First-principles data

beta-Nb2C, sodium-on-niobium substitution, substitution level 1/18 by r²SCAN+SOC => density of states within about 0.4 eV of the Fermi level 0.486 states/eV per atom
Pd3Te8 [R-3, no. 148], neutral palladium vacancy, supercell of 33 atoms by r²SCAN => density of states within about 0.4 eV of the Fermi level 0.491 states/eV per atom